Simulation summary

RbAuSe (space group Cmcm), Hg substitutional on Au (HgAu), substituted fraction x = 1/8 by DFT-PBEsol -> calculated energy gap between occupied and unoccupied states 0.188 eV
GaAlPSb (space group Pm), neutral P monovacancy (VP) (site 2 of 3), 24-site supercell by DFT-PBEsol -> calculated energy gap between occupied and unoccupied states 0.000 eV
Cd3InGaO6 (space group R3m) by DFT-PBEsol -> calculated energy gap between occupied and unoccupied states 0.049 eV
Cd3HgS3Se (space group R3m) by DFT (LDA) -> calculated energy gap between occupied and unoccupied states 0.055 eV
Hf2ZrS4Se2, Nb substituting for Zr in a sheet, 1 in 4 by HISS -> calculated energy gap between occupied and unoccupied states 1.664 eV, net spin magnetic moment per cell 1 μ_B, highest spin magnetic moment among all atomic sites 0.689 μ_B
K2NaInP2 (space group C2/c), neutral P interstitial, 24-atom cell by DFT-PBEsol -> calculated energy gap between occupied and unoccupied states 0.000 eV
Sr4FeSbO8 (space group Cmmm), neutral O monovacancy (VO) (next to 1 Fe), 28-site supercell by DFT-HSE06 (remark: not the ground state) -> calculated energy gap between occupied and unoccupied states 0.886 eV, net spin magnetic moment per cell 8 μ_B, highest spin magnetic moment among all atomic sites 3.899 μ_B
kesterite-type Cu2ZnGeTe4, Zr substitutional on Cu (ZrCu) (site 2 of 2), substituted fraction x = 1/8 by DFT-HSE06 -> calculated energy gap between occupied and unoccupied states 0.000 eV
CdHg5Se2Te4 (space group Cm), neutral Te monovacancy (VTe) (site 1 of 4), 36-site supercell by rev-vdW-DF2 -> calculated energy gap between occupied and unoccupied states 0.058 eV
inverse perovskite Ti3InN, Rh substitutional on Ti (RhTi), substituted fraction x = 1/24 by r²SCAN+rVV10 (remark: doubtful: the moment doesn't fit the electron count, so bands are partly filled on this k-mesh) -> calculated energy gap between occupied and unoccupied states 0.000 eV
Cu2HgSnS2Se2 (space group Fmm2), Cl substitutional on Se (ClSe), doped with 12.5% chlorine by DFT-r2SCAN -> calculated energy gap between occupied and unoccupied states 0.034 eV
In4N2PAs (space group Pmm2) by DFT-r2SCAN -> calculated energy gap between occupied and unoccupied states 0.000 eV
CaZnSb2 (space group C2/m), Ag substitutional on Zn (AgZn), substituted fraction x = 1/8 by DFT (LDA) -> calculated energy gap between occupied and unoccupied states 0.000 eV
Hg5Zn3Te8 (space group P1), I substitutional on Te (ITe) (site 2 of 8), substituted fraction x = 1/16 by optB86b-vdW -> calculated energy gap between occupied and unoccupied states 0.000 eV
La2PtN2 (space group I4/mmm), As substitutional on N (AsN), substituted fraction x = 1/10 by SOGGA -> calculated energy gap between occupied and unoccupied states 0.000 eV
SnGe2Si4 (space group R3m), neutral Si monovacancy (VSi) (site 2 of 8), 42-site supercell by DFT-HSE06 -> calculated energy gap between occupied and unoccupied states 0.000 eV
Na2H4NiSe2O10 (space group P-1), Nb substitutional on Se (NbSe), substituted fraction x = 1/4 by DFT-r2SCAN -> calculated energy gap between occupied and unoccupied states 0.793 eV
ErAgW2O8 (space group C2/m), neutral O vacancy (site 1 of 5), 24-atom cell by r²SCAN0 -> calculated energy gap between occupied and unoccupied states 2.982 eV, net spin magnetic moment per cell 6 μ_B, highest spin magnetic moment among all atomic sites 2.983 μ_B
K3VO8 (space group I-42m) by DD-PBE0 -> calculated energy gap between occupied and unoccupied states 5.078 eV
Pb2CdS2Se (space group I4/mmm), P substitutional on S (PS), doped with 25% phosphorus by GAM -> calculated energy gap between occupied and unoccupied states 0.000 eV
Hf3ZrSe5Te3 (space group Cm), P substitutional on Se (PSe) (site 5 of 5), doped with 20% phosphorus by HSE06+D3(BJ) -> calculated energy gap between occupied and unoccupied states 0.000 eV
Co4B6O13 (space group I-43m), Bi substitutional on Co (BiCo), substituted fraction x = 1/8 by DFT-PBEsol (remark: not the ground state; doubtful: the run may have ended in a false, metastable or unconverged electronic or spin state) -> calculated energy gap between occupied and unoccupied states 0.000 eV
Ga2BiSbO8 (space group Cmmm), neutral Bi vacancy, 48-atom cell by DFT-HSE06 -> calculated energy gap between occupied and unoccupied states 0.050 eV, net spin magnetic moment per cell 5 μ_B, highest spin magnetic moment among all atomic sites 0.782 μ_B
MgCdSSe (space group Pmc21), Bi substituting for S, 1 in 8 by DFT-PBEsol -> calculated energy gap between occupied and unoccupied states 0.235 eV
β-Ge3N4 (space group P63/m), Ni substitutional on Ge (NiGe), doped with 4.17% nickel by B3PW91 -> calculated energy gap between occupied and unoccupied states 1.215 eV, net spin magnetic moment per cell 4 μ_B, highest spin magnetic moment among all atomic sites 1.860 μ_B
GaAlAsSb (space group R3m), Mg substitutional on Ga (MgGa) (next to 4 As), substituted fraction x = 1/8 by DFT-PBEsol -> calculated energy gap between occupied and unoccupied states 0.000 eV
KHS (space group Pmc21), P substitutional on S (PS) (site 2 of 2), substituted fraction x = 1/8 by DFT-HSE06 -> calculated energy gap between occupied and unoccupied states 1.674 eV, net spin magnetic moment per cell 1 μ_B
Mg3Zn5S5Te3 (space group P3m1), Sb substitutional on S (SbS) (site 5 of 5), substituted fraction x = 1/15 by RS-DDH -> calculated energy gap between occupied and unoccupied states 0.000 eV, net spin magnetic moment per cell 0.999 μ_B, highest spin magnetic moment among all atomic sites 0.228 μ_B
antiperovskite Ba3SnO (space group Pm-3m), As substitutional on O (AsO), substituted fraction x = 1/8 by DFT-r2SCAN -> calculated energy gap between occupied and unoccupied states 0.000 eV
As2Te3 (space group P-1), Bi substitutional on Te (BiTe) (6-fold site), substituted fraction x = 1/21 by rev-vdW-DF2 -> calculated energy gap between occupied and unoccupied states 0.000 eV
4H-SiC (space group P63mc), Rh substituting for Si (site 2 of 2), 1 in 16 by PBE0 -> calculated energy gap between occupied and unoccupied states 0.000 eV
Li5NBr2 (space group Immm), neutral antisite N on the Br sublattice (NBr), 40-site supercell by DSH -> calculated energy gap between occupied and unoccupied states 3.240 eV, net spin magnetic moment per cell 2 μ_B, highest spin magnetic moment among all atomic sites 0.603 μ_B